First-principles data

| Crystal | System | Functional | Remark | Result |
|---|---|---|---|---|
| an O vacancy with added 2 F near the interface of amorphous HfO2 on amorphous SiO2 | 1.2 Å into the amorphous HfO2 from interface 1 | r2SCAN meta-GGA | one site in one model; includes a wider rearrangement of the stack; not checked against measurements | −ΔE for the capture of 2 free F atoms, with q = 0 before and after capture 12.50 eV; −ΔE for the capture of 2 free F atoms, EF at the CBM of a-HfO2 12.50 eV |
| surface reaction CHCHCHCHCHC_ads → CHCHCCHCHC_ads + H_ads on single-crystal Ni(111) | - | rev-vdW-DF2 | - | C–H distance in the transition state, breaking bond 1.60 Å; TS imaginary mode frequency with a frozen slab (absolute value) 898 cm^-1; q_ads(TS), net Bader charge -1.08 e; ZPE correction to the forward barrier -0.18 eV |